We ran r2SCAN meta-GGA on Ca$_{2}$Au (#64) (-1% uniaxial strain along [100]) (remark: without LO-TO splitting) and found that its maximum zone-center phonon frequency (no LO-TO splitting) is 174 cm-1.
We ran r2SCAN meta-GGA on Mg$_{2}$PbSiBi$_{4}$ (#82) (remark: without LO-TO splitting) and found that its maximum zone-center phonon frequency (no LO-TO splitting) is 294 cm-1.
We ran r2SCAN meta-GGA on Au$_{2}$Ga$_{2}$Se$_{3}$Te (#5) (remark: without LO-TO splitting) and found that its maximum zone-center phonon frequency (no LO-TO splitting) is 240 cm-1.
We ran DFT (PBEsol) on Si7C (Amm2) (remark: without LO-TO splitting) and found that its maximum zone-center phonon frequency (no LO-TO splitting) is 627 cm-1.
We ran r²SCAN+D3(BJ) on trigonal ThK2Br6 (P-31m) (+2% [11-20] uniaxial strain, lateral dimensions fixed) (remark: without LO-TO splitting) and found that its maximum zone-center phonon frequency (no LO-TO splitting) is 177 cm-1.
When NiZrF$_{6}$ (#225) (+1.5% biaxial strain in the (001) plane, other dimensions held) is calculated with HSE06 hybrid DFT (remark: without LO-TO splitting), the maximum zone-center phonon frequency (no LO-TO splitting) is 643 cm-1.
When Zr$_{3}$N$_{2}$ (#166) (+2.4% uniaxial strain along [1-100], other dimensions held) is calculated with PET-MAD-S 1.6 (machine-learned potential) (remark: without LO-TO splitting), the maximum zone-center phonon frequency (no LO-TO splitting) is 458 cm-1.
When K2Ca2BiAs (P4mm) (-0.75% biaxial strain in the (001) plane) is calculated with r2SCAN meta-GGA (remark: without LO-TO splitting), the maximum zone-center phonon frequency (no LO-TO splitting) is 213 cm-1.